Simulation summary

orthorhombic cobalt ditelluride [Pnnm] by DFT (LDA) => electronic density of states near the Fermi level (within about 0.4 eV) 0.772 states/eV per atom, maximum spin magnetic moment on a single atom 0.001 μB
CoNiB2 [Amm2], V_B^0 center (site 1 of 2), periodic cell with 24 atoms by DFT-PBE => electronic density of states near the Fermi level (within about 0.4 eV) 0.489 states/eV per atom
hcp lanthanum metal by vdW-DF-C09 => electronic density of states near the Fermi level (within about 0.4 eV) 1.821 states/eV per atom
VCo2Sn [Fm-3m], Mn_V center, substituted fraction x = 1/8 by DFT-PBE => electronic density of states near the Fermi level (within about 0.4 eV) 0.812 states/eV per atom, degree of spin polarisation around E_F 49.12 %, total spin magnetic moment of the cell 26 μB, maximum spin magnetic moment on a single atom 3.467 μB
face-centered cubic indium metal, Hg_In center, substituted fraction x = 1/27 by DFT (LDA) => electronic density of states near the Fermi level (within about 0.4 eV) 0.436 states/eV per atom
AgBiBa6N2 [P-6m2] by DFT (LDA) (remark: doubtful) => electronic density of states near the Fermi level (within about 0.4 eV) 0.560 states/eV per atom
Na2Li [P-3m1] by LAK => electronic density of states near the Fermi level (within about 0.4 eV) 0.433 states/eV per atom
cubic tantalum(IV) carbide by optB88-vdW => electronic density of states near the Fermi level (within about 0.4 eV) 0.313 states/eV per atom
Na4PtO4 [I4/m] by DFT-PBE (remark: doubtful: a missing or small moment may come from starting with too little spin, or none) => electronic density of states near the Fermi level (within about 0.4 eV) 0.732 states/eV per atom
metallic lithium [Im-3m] by DFT-PBE => electronic density of states near the Fermi level (within about 0.4 eV) 0.475 states/eV per atom
MoWReS6 [Cm] by PBE+D3(BJ) (remark: doubtful) => electronic density of states near the Fermi level (within about 0.4 eV) 0.410 states/eV per atom
ordered Sn0.125Ge0.75Si0.125 [P3m1], Ge_i^0 center, periodic cell with 32 atoms by BLYP => electronic density of states near the Fermi level (within about 0.4 eV) 0.152 states/eV per atom
Mg2PdAg [P4/mmm], Li_Ag center, substituted fraction x = 1/8 by DFT (r2SCAN) => electronic density of states near the Fermi level (within about 0.4 eV) 0.332 states/eV per atom
ordered BeIr2Ga0.5Al0.5 [R-3m], V_Be^0 center, periodic cell with 32 atoms by DFT (r2SCAN) => electronic density of states near the Fermi level (within about 0.4 eV) 0.401 states/eV per atom
SnSiGe2 [R3m], In substituting for Si (site 2 of 2), 1 in 8 by DFT (LDA) => electronic density of states near the Fermi level (within about 0.4 eV) 0.120 states/eV per atom
ThSc3As4 [Pm-3m], Sn_As center (next to 6 Sc), 12.5% Sn doping by DFT (r2SCAN) => electronic density of states near the Fermi level (within about 0.4 eV) 0.258 states/eV per atom